DFT results

When the L10 TiAl(101) / 7 atomic planes of N-terminated rock-salt TiN(111) / L10 TiAl(101) junction (aligned leads, parallel close-packed directions, layers given bottom to top with 2, 4 and 2 surface cells, strained no more than 4%) is calculated with PBEsol (remark: the same calculation in r2SCAN missed its lab check; an idealized interface), the W_ad between TiN and the overlying TiAl is 6.67 J m-2.